| Compound | Case | Theory | Mean Bader charge per atom for 3 Ge atoms lying 2.6 Å from the defect center [e] | Mean Bader charge per atom for 3 Ge atoms lying 3.3 Å from the defect center [e] | Mean Bader charge per atom for 5 Ge atoms lying 3.9 Å from the defect center [e] | Mean Bader charge per atom for 3 Ge atoms lying 4.8 Å from the defect center [e] | Mean Bader charge per atom for 2 Ge atoms lying 4.9 Å from the defect center [e] | Mean Bader charge per atom for 3 Ge atoms lying 5.5 Å from the defect center [e] |
|---|---|---|---|---|---|---|---|---|
| Ge-I | P_Ge-C_Ge complex, at the measured lattice, charge -1 | r2SCAN | 0.46 | 0.16 | -0.01 | -0.01 | -0.01 | -0.01 |